First-principles data

* BaScP$_{2}$O$_{8}$ (space group P$\bar{3}$m1), V$_\text{P}$ (q = 0), 36-atom simulation cell: TM average DOS within approximately ±0.4 eV of the Fermi level 0.561 states/eV per atom
* Rh$_{5}$Co$_{7}$ (space group P3m1): DFT-r2SCAN (remark: doubtful: it includes the strain energy of another functional's geometry) formation energy per atom 0.0 eV atom⁻¹